Calculated properties

| crystal | symmetry | functional | formation energy from the elements [eV atom⁻¹] |
|---|---|---|---|
| Li2AgGe | No. 216 | PET-OMAD-S (machine-learned potential) | -0.34 |
| chalcopyrite silver aluminum telluride | - | PBE+D3 | -0.30 |